Calculated properties

- saddle point between MoOCl4 + SiH3OSiOSiH3 and MoO(SiCl(OSiH3)2)Cl3, gas phase, singlet path; second reactant: a molecular model of a twofold Si, which is a silylene; surface modeled: silica: ωB97X-D3(BJ) distance between the Mo and Cl atoms of the bond being broken 2.39 Å, order of the breaking molybdenum-chlorine bond from Mayer analysis 0.88, Mo-Si distance (forming bond) 2.76 Å, Mayer bond order of the developing molybdenum–silicon bond 0.56, Si-Cl distance (forming bond) 2.88 Å, Mayer bond order of the developing silicon–chlorine bond 0.17
- protonolysis reaction MoH3Cl(g) + H2(g) → MoH4(g) + HCl(g): ωB97X-D3(BJ) R_Mo–Cl (reacting bond in reactant 1) 2.23 Å, Mayer bond order of the first reactant's reacting molybdenum–chlorine bond 1.09, q_Hirshfeld(Mo) in the first reactant 0.55 e, length of the reacting H–H bond in the second reactant 0.76 Å, order of the reacting hydrogen-hydrogen bond in the second reactant from Mayer analysis 1.00